Compound, Space group, Case, Method, Remark, Energy of substitution [eV]
TaNbCo5Ni, P4/mmm, "substitutional iron on the cobalt site (Fe_Co) (next to 8 Co and 4 Nb), 1 out of 20", r2SCAN+rVV10, doubtful: it includes the strain energy of another functional's geometry, -0.76
Y5SnS4, I4/m, "substitutional selenium on the sulfur site (Se_S), 1 out of 12", optB88-vdW, doubtful: it includes the strain energy of another functional's geometry, 0.70
Zr3C2O, C2/m, "F substituting for O, 1 in 6", DFT (LDA), doubtful: it includes the strain energy of another functional's geometry, 1.46
Mg3ZnO4, P-43m, "substitutional chlorine on the oxygen site (Cl_O), 1 out of 16", N12, -, 3.96
BS2, P21/c, "Zn substituting for B (site 2 of 2), 1 in 8", PBEsol+D3, doubtful: it includes the strain energy of another functional's geometry, 1.26
Sr2Pt3AuSi4, P-4m2, "substitutional mercury on the gold site (Hg_Au), 1 out of 4", AM05, doubtful: it includes the strain energy of another functional's geometry, 0.83
lanthanum niobate, I41/a, "substitutional rhenium on the niobium site (Re_Nb), 1 out of 8", DFT-PBEsol, -, 5.66
Zr3GeO8, I-42m, "W substituting for Ge, 1 in 4", DFT-HSE06, -, 1.23